Simulation summary

willemite-II Si3N4 (space group I-43d), Ga_{Si}, site fraction 1/12 by WC (remark: doubtful: it includes the strain energy of another functional's geometry) → substitution energy 3.19 eV
B-type Sc2O3, F_{O} (site 2 of 5), site fraction 1/18 by DFT-LDA (remark: doubtful: it includes the strain energy of another functional's geometry) → substitution energy 0.73 eV
Pb2Sn4Se3Te3 (space group P2/m), Bi substituting for Sn (site 2 of 2), 1 in 8 by optB88-vdW (remark: doubtful: it includes the strain energy of another functional's geometry) → substitution energy 0.72 eV
GaAl (space group R-3m), Pb_{Ga}, site fraction 1/25 by GGA-PBEsol (remark: doubtful) → substitution energy 1.01 eV
Hf2SSeTe2 (space group P3m1), I substituting for S, 1 in 4 by SevenNet-0 (machine-learned potential) (remark: doubtful: it includes the strain energy of another functional's geometry) → substitution energy 0.54 eV
ZrMoS4 (space group P-6m2), P_{S} (next to 3 Mo), site fraction 1/16 by PET-OMAD-S (machine-learned potential) (remark: doubtful: it includes the strain energy of another functional's geometry) → substitution energy 1.42 eV
InAlSb2 (space group P-4m2), Te_{Sb}, site fraction 1/16 by GGA-PBEsol → substitution energy 0.32 eV
Si4GeC3 (space group Cmm2), Bi_{Ge}, (110) biaxial strain ε_∥ = -3% (ordered-cell indexing), 1 of 4 sublattice sites by GGA-PBE (remark: doubtful) → substitution energy 3.22 eV
6H-SiC, Al_{Si} (site 3 of 3), site fraction 1/24 by GGA-PBE → substitution energy 1.61 eV
K2Se (space group I4/mmm), Bi_{Se}, doped at 1 in 8, biaxially strained by +1.5% in the (001) plane by GGA-PBEsol → substitution energy 3.13 eV
Ga4P3As (space group Amm2), Ge_{Ga} (next to 2 As and 2 P), site fraction 1/16 by GGA-PBEsol → substitution energy 1.46 eV
In4GaAlN6 (space group P3m1), S substituting for N (site 4 of 6), 1 in 18 by GGA-PBE (remark: doubtful: it includes the strain energy of another functional's geometry) → substitution energy 0.54 eV
Ga4Al2As5Sb (space group Pm), Te_{Sb}, site fraction 1/4 by r2SCAN meta-GGA (remark: doubtful) → substitution energy 0.03 eV
HfTa4C5 (space group R-3m), Nb substituting for Hf, 1 in 4 by GGA-PBEsol → substitution energy 0.89 eV
Li3Zr2Ir3B (space group R3m), S_{B}, site fraction 1/4 by PET-MAD-S 1.6 (machine-learned potential) → substitution energy 0.13 eV
SnSi5C6 (space group Cm), B substituting for Si (site 3 of 5), 1 in 10 by MACE-MPA-0+D3(BJ) (machine-learned potential) → substitution energy 1.64 eV
vacancy-ordered double perovskite Cs2PtBr6, vanadium-on-Pt substitution, site fraction 1/4 by SevenNet-0 (machine-learned potential) → substitution energy -2.21 eV
chalcopyrite MgSiAs2, S_{As}, site fraction 1/16 by DFT-LDA (remark: doubtful: it includes the strain energy of another functional's geometry) → substitution energy -0.16 eV
FeNiB (space group Amm2), Cu_{Ni} (site 2 of 3), site fraction 1/8 by GGA-PBE → substitution energy 0.64 eV
Al4P3As (space group R3m), Se_{As}, site fraction 1/4 by MACE-MPA-0 (machine-learned potential) → substitution energy -0.34 eV
HfTi2N3 (space group P-3m1), C_{N} (next to 6 Ti), site fraction 1/12 by DFT-LDA (remark: doubtful: it includes the strain energy of another functional's geometry) → substitution energy 2.53 eV
MgZnW2O8 (space group P2), F_{O} (site 2 of 4), site fraction 1/16 by GGA-PBE → substitution energy 0.41 eV
Ge2SiN4 (space group P21/m), Bi_{Ge} (site 2 of 2), site fraction 1/8 by PET-OMat-S (machine-learned potential) → substitution energy 5.03 eV
Cs4Cl3Br (space group Pmmm), Se_{Br}, site fraction 1/4 by DFT-LDA → substitution energy 3.34 eV
RbOs2O6 (space group I41/amd), Ru_{Os}, site fraction 1/8 by SCAN (remark: doubtful: it includes the strain energy of another functional's geometry) → substitution energy -0.26 eV
rock-salt TiN (space group Fm-3m), C_{N}, site fraction 1/16 by r2SCAN meta-GGA (remark: doubtful) → substitution energy 1.49 eV
PdAu2In3 (space group Cmmm), Pt substituting for Pd, 1 in 6 by GGA-PBEsol → substitution energy 0.32 eV
Bi4S3Te3, As_{S} (3-fold site) in a sheet, site fraction 1/6 by MACE-MPA-0+D3(BJ) (machine-learned potential) → substitution energy 1.22 eV
chalcopyrite AgInS2, Pb_{Ag}, site fraction 1/8 by vdW-DF-cx (remark: doubtful: it includes the strain energy of another functional's geometry) → substitution energy 0.72 eV
CoNi3Al4 (space group Im-3m), B_{Al}, site fraction 1/16 by PET-OMat-S (machine-learned potential) → substitution energy 2.23 eV
dolomite-type MgCdC2O6 (space group R-3), Ga_{Mg}, site fraction 1/4 by SCAN (remark: doubtful: it includes the strain energy of another functional's geometry) → substitution energy 5.31 eV
zinc-blende AlP (space group F-43m), Zn_{Al}, site fraction 1/16 by GGA-PBE (remark: doubtful) → substitution energy 1.57 eV